DFT results

DFT (LDA) run on ordered Ga0.5Al0.5N (Cm) finished: theoretical widest gap near the Fermi level = 2.885 eV, theoretical gap between filled and empty levels = 2.885 eV
rVV10 run on FeB-type hafnium monosilicide, (100) face, film thickness 17.1 Å finished: work function = 3.23 eV
DFT-PBEsol run on HgKRbO2 (Cmcm) finished: energy of formation = -1.09 eV/atom
DFT-PBEsol run on dinickel germanide (Ni2Ge) (P6_3/mmc), (11-20) face, film thickness 6.0 Å finished: mean distance to the nearest neighbour = 2.384 Å, distance between the film's outermost nuclei = 4.334 Å, shortest distance between two atoms = 2.326 Å
DFT (LDA) run on cubic perovskite potassium zinc trifluoride finished: mean electronic relative permittivity = 2.419, long-wavelength refractive index (mean over directions) = 1.555, birefringence (extraordinary less ordinary index) = 0.000; vs measured: electronic permittivity = 2.34 (cubic perovskite), refractive index = 1.53 (at 589 nm)
r2SCAN+rVV10 run on Pt3Zr2S3Se7 (P3m1) (remark: doubtful: it includes the strain energy of another functional's geometry) finished: energy of formation = -0.93 eV/atom
DFT-PBE run on ordered In0.2Ga0.8As0.2P0.8 (I-4) finished: theoretical band gap = 1.37 eV
PBE+D3(BJ) run on ordered Sn0.5Ge0.5Se2, isolated sheet finished: electron affinity = 5.57 eV
DFT (LDA) run on ordered Hf0.5Zr0.5H2 (C2/m) (remark: doubtful: it includes the strain energy of another functional's geometry) finished: energy of formation = -0.73 eV/atom
DFT-PBEsol run on molybdenum tetraphosphide (MoP4) (C2/c), (001) face, film thickness 8.1 Å finished: mean distance to the nearest neighbour = 2.222 Å, distance between the film's outermost nuclei = 6.414 Å, shortest distance between two atoms = 2.185 Å
DFT-PBEsol run on zinc-blende cadmium monoxide, (110) face, film thickness 10.8 Å finished: ionization energy = 5.77 eV
PBE0@PBE run on ordered Sr0.5Ca0.5H2 (Pmn2_1), (100) face, film thickness 3.7 Å finished: theoretical band gap = 5.31 eV
HSE06@PBE run on Li2ZrTeO6 (R3) finished: theoretical widest gap near the Fermi level = 4.828 eV, theoretical gap between filled and empty levels = 4.828 eV; vs measured: band gap = 4.06 eV
DFT-PBE run on NiCoSi4 (R-3m), (11-20) face, film thickness 5.7 Å (remark: doubtful: it includes the strain energy of another functional's geometry) finished: surface energy = 1.59 J/m2
DFT (LDA) run on chromium monoarsenide (CrAs) (Pnma), (010) face, film thickness 7.2 Å finished: net moment = 1.38 μB/atom
MACE-MPA-0 (machine-learned potential) run on CdMg2O3 (Immm), (010) face, film thickness 6.7 Å finished: surface energy = 0.58 J/m2
r2SCAN+D3(BJ)-ATM run on 1T-titanium(IV) selenide, isolated sheet, 2 layers thick finished: density of states within about 0.2 eV of the Fermi level = 0.179 states/eV per atom
DFT-PBE run on Ru (Fm-3m), (001) surface, 16.9 Å film finished: density of states within about 0.2 eV of the Fermi level = 1.283 states/eV per atom
WC run on Fe2SbAsS2 (P-1) (remark: doubtful) finished: hole mass (harmonic mean over directions) = 1.371 m_e
DFT-PBE run on Cs4PBr (R-3m) finished: energy of formation = -0.73 eV/atom
PW91 run on Si2CGe (R3m), B substituting for C, 1 in 7 finished: density of states within about 0.4 eV of the Fermi level = 0.198 states/eV per atom
DFT-PBEsol run on InGaAl6 (Immm) finished: mean distance from In to its 12 nearest neighbours = 2.917 Å
DFT-PBE run on A15 GaNb3 finished: density of states within about 0.4 eV of the Fermi level = 1.307 states/eV per atom
SevenNet-0 (machine-learned potential) run on ordered Cd0.5Mg0.5Al1.5Ga0.5O4 (R3m) finished: shear modulus (Hill average) = 64.04 GPa, Young's modulus (Hill average) = 170.8 GPa, highest zone-centre vibration of the computed cell = 787.8 cm⁻¹, energy of mixing from CdMgGa4O8 and CdMgAl4O8 in the F-43m structure = 0.897 meV/atom, Poisson's ratio (Hill average) = 0.333, longitudinal speed of sound in a polycrystal = 7.410 km/s